Calculated properties

With SevenNet-l3i5 (machine-learned potential), we obtain for Cs₄IrPtF₁₂ [P-3m1, #164] a bulk elastic modulus of 15 GPa.
Calculations on Cu₂ScGaO₄ [P-3m1, #164] with PBE0 yield a computed VBM–CBM gap of 3.31 eV.
Calculations on BaSrRu2O6 [Imm2] (+4.5% shear strain between [001] and [100]) with PET-OMat-S (machine-learned potential) yield an E_strain of 3.957 meV atom⁻¹ and a τ of 2.563 GPa.
With r2SCAN, we obtain for Pt₃TeO₆ [R3, #146] a volume of 13.3 Å³/atom.